Calculated properties

## atomic chlorine adsorbed on NiAl(110) exposing both Al and Ni atoms
optB88-vdW//rev-vdW-DF2 results
remark: the same calculation in rev-vdW-DF2 missed its lab check on binding energies
ΔG of adsorption at 200 °C and a pressure of 10 Pa, harmonic adsorbate model: -2.31 eV
ΔG of adsorption at 300 °C and a pressure of 10 Pa, harmonic adsorbate model: -2.11 eV
ΔG of adsorption at 400 °C and a pressure of 10 Pa, harmonic adsorbate model: -1.91 eV

## gaseous Ta(NMe2)3, name: tris(dimethylamido)tantalum
ωB97M-V//ωB97X-D3(BJ) results
electronic energy of the triplet state with respect to the singlet state: 0.34 eV

## an O vacancy near the interface of amorphous HfO2 on amorphous InGaZn4O7, 2.0 Å into the amorphous InGaZn4O7 from interface 2, total charge +2, reaction: H in the O vacancy + H on a nearby anion → the vacancy + H2
r²SCAN results
remark: one path at one site in one model; the H2 is bound to the site; only H's modes are counted; not checked against measurements
ΔZPE of the forward barrier for H: -0.142 eV
zero-point vibrational energy (ZPVE) correction to the forward barrier height, deuterium case: -0.101 eV
zero-point correction to the reverse barrier with hydrogen: -0.045 eV
ZPE(transition state) − ZPE(final state) for deuterium: -0.032 eV
ΔE_ZPE (reaction, H): -0.097 eV
zero-point energy contribution to ΔE of reaction, with deuterium: -0.069 eV

## ClF3 adsorbed on bare rutile SnO2(110), coverage 0.78 per nm², intact
HSE06-D3//r2SCAN+rVV10 results
remark: not checked against measurements; depends on the slab's thickness; at best metastable, as a reacted form is lower in r2SCAN+rVV10
E_ad (negative values indicate attraction to the surface): -0.96 eV

## NiSi2 (nickel disilicide) [Fm-3m], isolated 0.45 nm thick (100) slab, atomic layers: 3, termination: Si on both faces
r²SCAN results
remark: not checked against measurements
per-atom excess energy E_exc vs. bulk (0 K, extra atoms vs. diamond Si): 0.672 eV per atom
surface energy per nominal area at 0 K (excess atoms referenced to diamond-cubic Si): 1.86 J m-2

## organosilicate glass (SiCOH) with two methyl groups to three Si (modelled as Si27C18O45H54), one N2 molecule
r2SCAN+rVV10 results
remark: not checked against measurements; the glass is a bond-switching model
E(host + gas) − E(host) − E(free gas) at the most stable site (median of 5 cells): -0.24 eV
dissolution energy at the most favorable site including zero-point energy (referenced to the free gas, negative for binding, median across 5 cells): -0.21 eV

## a-InGaZnO4 model prepared by cooling at 3 K/ps, O atom (bonded to 1 In and 3 Zn at 2.03 to 2.33 Å), pristine structure from quench run 5
HSE06 on r2SCAN geometries results
remark: such values missed their lab check; a learned potential made the glass
nuclear quadrupole coupling constant C_Q of ¹⁷O: -2.41 MHz

## gallium zinc oxide (amorphous, 2 Ga per 1 Zn), Ga atom (bonded to 4 O; 3.76 Å from the defect) at an O vacancy holding one H (charge -1; as H on metal; the missing O was bonded to 2 Ga and 1 Zn; nearest metals Ga at 1.3 Å, Ga at 2.0 Å, Zn at 2.1 Å, Ga at 3.1 Å and Ga at 3.3 Å)
HSE06 on r2SCAN geometries results
remark: such values missed their lab check; a learned potential made the glass; metals trap two of the electrons, and in HSE06 such forms are almost never as stable as charge +1
C_Q(⁷¹Ga): 22.7 MHz

## B(HO2)(OH)3⁻ (aq), tetrahedral, singlet, ligand bound by 1 O, protonated at O; ligand, in any protonation state: peroxide
B3LYP-D4/C-PCM with no outer waters results
oxygen–hydrogen bond length for the most positive hydrogen: 0.975 Å
zero-point energy: 164.7 kJ mol⁻¹
boron coordination number (CN): 4

## Rh(111) (clean surface), S atom (bonded to H and C, and to 2 Rh of the surface) of intact adsorbed EtSH, coverage 1.01 × 10¹⁴ cm⁻²
r2SCAN+rVV10 results
remark: at best metastable, as a reacted form is lower
d(S–H): 1.36 Å
d(S–C): 1.84 Å
shortest S–Rh_surf bond distance: 2.23 Å
maximum bond length r_max(S–Rh_surf): 2.24 Å
height z (z = 0 at the top heavy atom of the adsorbate-free surface): 1.9 Å

## amorphous 4:2:3 indium-gallium-zinc oxide, O atom (neighbours Zn at 2.02 Å (which has 4 O), Zn at 2.04 Å (5 O), In at 2.09 Å (5 O), In at 2.25 Å (6 O); 3.93 Å from the defect) at interstitial H (charge -1; as H on metal; nearest metals In at 1.8 Å, Ga at 2.3 Å, Ga at 2.7 Å, Zn at 2.8 Å and Zn at 3.0 Å)
r2SCAN ΔSCF results
remark: not checked against measurements; a learned potential made the glass; usually not the lowest form at this charge; without the cell's charged background, about 0.2 eV higher per unit of positive charge
ΔBE(O 1s) relative to the O mean in the defect-free film: -0.33 eV

## metathesis reaction AlF3 + BCl3 → AlClF2 + BCl2F in the gas phase
collision theory for hard spheres 5 Å across results
remark: not checked against measurements; no saddle was found, and the real rate may be far lower
upper bound on log10 k_HPL at 100 °C (k in cm³/molecule/s): -9.5
upper bound on log10 k_HPL at 200 °C (k in cm³/molecule/s): -9.4
upper bound on log10 k_HPL at 300 °C (k in cm³/molecule/s): -9.4
upper bound on log10 k_HPL at 400 °C (k in cm³/molecule/s): -9.4

## amorphous HfO2 with 6.7 F per nm², reaction Hf* + 4 F* + Si(CH3)3(OCH3)(g) → Hf vacancy + HfF3(OCH3)(g) + SiF(CH3)3(g) at a top Hf atom (originally bonded to 5 F and 1 O), 1.19 nm² cell
HSE06-D3(BJ)//r2SCAN+rVV10 results
remark: r2SCAN+rVV10 missed its lab check on which materials etch; one patch of a glass that a learned potential made; the surface is metastable, as it has a lower form
energy of the overall reaction per atom removed: 3.79 eV

## gas-phase reaction Mg(NMe2)2 + H2O → Mg(NMe2)(OH) + HNMe2
ωB97M-V//PBE0-D3(BJ) results
remark: not checked against measurements
ΔH_298K for the reaction: -70.1 kJ mol⁻¹
Gibbs free energy of reaction at 298 K and 1 bar: -82 kJ mol⁻¹
Gibbs free energy of reaction at 500 K and 1 bar: -91 kJ mol⁻¹
Gibbs free energy of reaction at 700 K and 1 bar: -101 kJ mol⁻¹

## reaction HfCl2(NH2)2(g) + e⁻ → HfCl(NH2)2⁻(g) + Cl(g)
ωB97M-V//ωB97X-D3(BJ) results
remark: not checked against measurements
reaction threshold energy from thermochemistry at 0 K: 4.86 eV

## O in place of N at the 180° domain wall on (10-10) in wurtzite AlN, the zigzag inversion boundary IDB*, charge +1, one defect per 185 Å² of wall
LDA on r2SCAN+rVV10 geometries results
remark: not checked against measurements; uncorrected for its images' field, which can attract the wall
trapping energy of the defect at the domain wall, positive if attractive: 0.133 eV
abs(E_domain 1 − E_domain 2) of the defect: 0.000 eV

## P42/nmc-phase Hf0.5Zr0.5O2 whose cation sites are 3.12% Ba and whose O sites are 1.56% vacant, the vacancies compensating the dopant, on a (001) polar-phase template at 0% epitaxial strain, in its own energetically favored orientation, one Zr16Hf15BaO63 quasirandom configuration
r²SCAN results
remark: not checked against measurements; the tetragonal cell is distorted, and is tetragonal only on average
shortest pseudocubic lattice parameter: 5.054 Å
intermediate pseudo-cubic cell parameter: 5.139 Å
longest pseudocubic lattice constant: 5.288 Å

## an O vacancy near the interface of Hf0.5Zr0.5O2/SiO2 on Si(001), 2.3 Å into the amorphous SiO2 from interface 3, the second interface of SiO2 with Hf0.5Zr0.5O2, at a site bonded to 2 Si
r²SCAN results
remark: one site in one model; includes a wider rearrangement of the stack; not converged with the cell's size; the same calculation in HSE06 missed its lab check
defect effective U parameter centered on charge state +1: -1.69 eV

## gas-phase reaction Ni(hfac)2 → Ni(hfac) + hfac, hfac: hexafluoroacetylacetonato
a collision-limit estimate on r2SCAN-D4//PBE0-D3(BJ) results
remark: not checked against measurements; a ground state's spin is unsure
upper limit of log10 k∞ (k∞ in s⁻¹) at 200 °C: -22.6
upper limit of log10 k∞ (k∞ in s⁻¹) at 300 °C: -15.0
upper limit of log10 k∞ (k∞ in s⁻¹) at 400 °C: -9.7

## clean (110) face of TiO2 in the rutile structure, surface O atom (bonded to 2 Ti, and to Si of the adsorbate; 0.1 Å above the adsorbate-free surface's top heavy atom) beside the adsorbed product of the step SiMe3(NMe2) → SiMe3* + NMe2*, coverage 0.87 × 10¹⁴ cm⁻²
r2SCAN ΔSCF on r2SCAN+rVV10 geometries results
remark: its lab check passed, but had no case like this; the product may have lower forms
O 1s XPS binding energy referred to the vacuum level of the surface before adsorption and calibrated to a single measured peak: 536.52 eV
oxygen 1s core-electron binding energy shift (ΔCEBE) from the same level in the substrate: 0.46 eV
O 1s CLS in the initial-state approximation, relative to the substrate peak: -0.26 eV
final-state contribution to the O 1s core-level shift relative to the substrate peak: 0.72 eV

## indium zinc oxide (amorphous, 2 In per 1 Zn), O atom (bonded to 4 In at 2.16 to 2.41 Å), pristine structure from quench run 2
HSE06 on r2SCAN geometries results
remark: such values missed their lab check; a learned potential made the glass; the sign means little, as η is near 1
nuclear quadrupole coupling constant C_Q of ¹⁷O: 2.34 MHz

## dried a-SiO2 substrate with strained Si exposed at the surface and free OH at 1.4 groups/nm², tricarbonyl(trimethylenemethane)ruthenium adsorbed on a full inhibitor layer of aniline (bound by aniline → C6H6N* + H*; 1.4 per nm²), 1.45 nm² periodic slab model
transition-state theory on rev-vdW-DF2//r2SCAN+rVV10 results
remark: not checked against measurements; one patch of a glass that a learned potential made; the slab has a lower form; with estimated vibrations
Arrhenius parameter E_a of molecular desorption at 250 °C: 0.50 eV
log10(k_des/s⁻¹) for molecular desorption at 150 °C: 11.6
log10(k_des/s⁻¹) for molecular desorption at 250 °C: 12.7

## zinc-blende AlAs [F-43m], Ge on As's site, charge -1, no free-carrier scattering, 1e20 defects/cm³
PBEsol (partly with r2SCAN force constants) + T-matrix and Boltzmann transport results
remark: the same calculation in r2SCAN missed its lab check on dopants that give free carriers; the change in the bonds probably reaches beyond the atoms calculated
phonon thermal conductivity at 300 K with the defect's mass mismatch but unchanged force constants: 70.4 W/(m·K)

## bare W(110) slab, reaction Hf(OiPr)4 → C12H27HfO4* + H* (by C-H scission; Hf(OiPr)4 = tetraisopropoxohafnium) at a full inhibitor layer of (dimethylamino)trimethylsilane (bound by SiMe3(NMe2) → SiC5H14N* + ½ H2; 2.0 per nm²), 1.48 nm² surface unit cell, gas-phase pressure of 10 Pa
transition-state theory on r2SCAN+rVV10 results
remark: not checked against measurements; an unconfirmed saddle; assumes that the H is carried off; the inhibitors move aside, over an unknown barrier; with estimated vibrations
log10 of the net turnover frequency in s⁻¹ at 150 °C, neglecting competing reactions: -10.1
log10 of the net turnover frequency in s⁻¹ at 250 °C, neglecting competing reactions: -9.4
log10 of the net turnover frequency in s⁻¹ at 350 °C, neglecting competing reactions: -8.9

## Y in place of Hf paired with a vacancy of O at the 180° domain wall on (100) in polar orthorhombic (Pca21) Hf0.5Zr0.5O2, with the tetragonal pattern reversed and the polar layers in register, cations ordered in planes that alternate along c, charge +1, defect at (0, 0, 0) and (0.25, -0.25, 0.25) of the non-polar parent's cell, 3-fold O site, one defect per 51 Å² of wall
r2SCAN on r2SCAN+rVV10 geometries results
remark: not checked against measurements; uncorrected for its images' field, which can attract the wall
abs(E_domain 1 − E_domain 2) of the defect: 0.006 eV

## Ru(0001) slab with an ordered (2×2) overlayer of O adatoms in threefold hcp positions (¼ monolayer), C atom (in C7H5O2Ru; bonded to H, 2 C and Ru; one of 5 alike) of reacted RuCpEt(CO)2 (split into C7H5O2Ru (on Ru) and C2H5 (on Ru)), coverage 0.99 × 10¹⁴ cm⁻²
r2SCAN ΔSCF on r2SCAN+rVV10 geometries results
remark: not checked against measurements; other products may be lower
core-level C 1s binding-energy shift (relative to C bonded to H, 2 C and Ru in gaseous RuCpEt(CO)2, after adding the adsorbate-free surface's work function): -0.91 eV
initial-state part of the C 1s shift (relative to C bonded to H, 2 C and Ru in gaseous RuCpEt(CO)2, after adding the adsorbate-free surface's work function): 1.12 eV
final-state (screening) part of the C 1s shift (relative to C bonded to H, 2 C and Ru in gaseous RuCpEt(CO)2, after adding the adsorbate-free surface's work function): -2.03 eV

## Si (silicon) [Fd-3m], knocked-on silicon atom, 4-fold coordinated by Si, 144 atoms in the cell, 0 K, knock-on direction ≈3° from [111] and 3° from an outward bond vector, Si atom 2.4 Å ahead and 0.1 Å off that line, one run with recoil energy 13.1 eV
RPBE on r2SCAN geometries results
remark: not checked against measurements
maximum potential energy along the trajectory relative to the perfect crystal: 9.73 eV

## neutral B atom interacting with a neutral Al atom in vacuum, lowest electronic state found, classical scattering, repulsive part of the potential, vs. center-of-mass energy
scalar-relativistic r2SCAN results
remark: not checked against measurements
σ_m at 100 eV: 1.68 Å²
σ_m at 300 eV: 0.808 Å²
σ_m at 1000 eV: 0.318 Å²
σ_m at 3000 eV: 0.105 Å²

## cyclo[C(CH2)CHCHCHCH]* + O* → cyclo[C(CH2)CCHCHCH]* + OH* on Pt(111)
rev-vdW-DF2 results
remark: this method missed its lab check
barrier height from the separately adsorbed reactants: 1.51 eV

## β-Si3N4 [P63/m], P on Si's site next to interstitial O, charge -1, Cs symmetry, local vibrational mode: the highest of 2 found about its light atoms, mainly a stretch of P-O
RPBE at r2SCAN's lattice results
remark: may lie within the host's longitudinal optical band
ν_harm: 1140 cm-1

## bare Cu(111), surface Cu atom (bonded to 9 Cu, and to O of the adsorbate; 0.1 Å above the adsorbate-free surface's top heavy atom) beside intact adsorbed BuOH, coverage 1.14 per nm²
r2SCAN ΔSCF on r2SCAN+rVV10 geometries results
remark: its lab check passed, but had no case like this
Cu 2p3/2 core-electron binding energy (CEBE) from E_F on a scale anchored to one measured line: 932.43 eV
copper 2p3/2 core-electron binding energy shift (ΔCEBE) from the same level in the substrate: -0.37 eV
Cu 2p3/2 CLS in the initial-state approximation, relative to the substrate peak: -0.38 eV
final-state contribution to the Cu 2p3/2 core-level shift relative to the substrate peak: 0.01 eV

## Al (aluminum) [Fm-3m], complex of substitutional Mn_Al with off-centre F_Al, separated by 4.26 Å, their lattice sites by 2.82 Å, no host atom adjacent to both, 3 Al around F, 108-site supercell
PBEsol on rescaled r2SCAN geometries results
remark: the same calculation in r2SCAN missed its lab check on indium's pairs in Cu and Ag; takes r2SCAN's k-mesh correction, which is too large for this functional; may include binding to the vacancy beside F; may not be converged with the k-mesh
binding energy (positive for attraction): -0.108 eV